First-principles data

Bi2Ni3Te2 (space group C2/m, no. 12) by vdW-DF3-opt1 → density of electronic states g(E) within roughly 0.2 eV on either side of the Fermi level 0.618 states/eV per atom
Ga3P2As (space group P63mc), Hg substituting for Ga (next to 1 As and 3 P), 1 in 24 by r²SCAN → lattice parameter a 3.898 Å, c 19.37 Å, average bond length at the dopant site (4 nearest neighbors) 2.514 Å, lattice volume change on a per-atom basis 0.811 %
AlIn3ScN5 (space group Imm2, no. 44) by r²SCAN → lattice parameter a 3.437 Å, cell length b 3.439 Å, c 24.11 Å, density 5.669 g/cm³, mean distance to the closest neighbouring atom 2.080 Å, shortest interatomic distance d_min 1.947 Å
Sr2Rh5Zn5 (space group Pmmm) by HSE06 → density of electronic states g(E) within roughly 0.4 eV on either side of the Fermi level 0.358 states/eV per atom